rhombohedral AgBiSe2 [R-3m], (0001) surface, ending in half a plane of Ag over Se, from the bulk band edges
functional: DFT (r2SCAN)
ionization potential (IP): 4.79 eV

(0001) SrPt3Al2 surface [P6/mmm], top layer half a layer of SrAl2, then 3 Pt
functional: DFT (r2SCAN)
average surface stress (fxx + fyy)/2 (positive in tension): 1.3 N/m

(100) Zr4CuO2 surface [Cmcm], top layer Zr4CuO2, then Zr4CuO2
functional: DFT (r2SCAN)
vacuum work function: 3.08 eV

Gd2Mo2C3 [C2/m], (31-1) surface, ending in Mo over Gd2C3
functional: DFT (r2SCAN)
vacuum work function: 3.51 eV

(110) CuAlGeSe4 surface [I-4], top layer half a layer of AlSe2, then Se
functional: DFT (r2SCAN)
specific surface energy: 0.69 J/m^2

SrNi4O8 [R-3m], vacancy-mediated oxygen self-diffusion, ion charge: -2, path: the easiest
functional: r2SCAN+U on a learned potential's paths
migration barrier Em: 1.49 eV

(20-1) BaV2O6 surface [C2/m], top layer O, then V
functional: DFT (r2SCAN)
change in distance of the outermost O atoms from the slab midplane on relaxation: -0.03 Å

LaV2O6(IO3) [Pbcm], lanthanum interstitial (La(i)), host decomposition products as atomic reservoirs
functional: r2SCAN with HSE06 band edges
remark: further charges may be stable
defect formation energy at mid-gap: 4.51 eV

monoclinic ZrO2, zirconium–oxygen divacancy (VZr–VO)
functional: hybrid DFT (HSE06)
remark: the host may rearrange around v_O–v_Zr(+2); a lower state of v_O–v_Zr(+2) may be missing; the host may rearrange around v_O–v_Zr(+1)
double donor level (+2/+1) above Ev: 0.97 eV
double donor level (+2/+1) below Ec: 4.24 eV

(10-11) Ba3FeN3 surface [P6_3/m], top layer Ba, then Ba and N, from the bulk band edges
functional: DFT (r2SCAN)
conduction band minimum below the vacuum level: 1.64 eV

(101) Zn3Se2S surface [Cc], top layer Zn3Se2S, then Zn3Se2S, from the bulk band edges
functional: hybrid DFT (HSE06)
ionization potential (IP): 6.41 eV

Ba5Si2N6 [P2_12_12_1], lanthanum dopant on a barium site (LaBa), 4a site at (0.09, 0.63, 0.01)
functional: r2SCAN with HSE06 band edges
remark: further charges may be stable
unpaired-spin count for q = +1: 0.00
unpaired-spin count for q = 0: 1

SrCuSb [P63/mmc], interstitial H, in the growth that favours it most
functional: r2SCAN+rVV10 with HSE06 band edges
formation energy E_f of the defect with charge 0 for a Fermi level at the top of the valence band: 0.55 eV
formation energy E_f of the defect with charge -1 for a Fermi level at the top of the valence band: 0.56 eV

beta-Si3N4, phosphorus dopant on a silicon site neighboring a phosphorus dopant on a silicon site (PSi–PSi)
functional: hybrid DFT (HSE06)
remark: some electrons of P_Si–P_Si(-4) may be the host's own; P_Si–P_Si(-4) may not be converged
metastable transition level (-3/-4) above Ev: 4.86 eV
metastable transition level (-3/-4) below Ec: 0.91 eV

(100) TaMnP surface [Pnma], top layer Ta, then Ta
functional: DFT (r2SCAN)
vacuum work function: 4.29 eV

BaTi5O11 [P21/c], Mn on Ti's site, site 4e at 0.49 0.17 0.07
functional: r2SCAN with HSE06 band edges
remark: further charges may be stable; Its formation energy is below zero at every Fermi level, so either the crystal takes up this defect in bulk, or a competing phase that would limit it isn't listed
unpaired-spin count for q = 0: 3
unpaired-spin count for q = -1: 4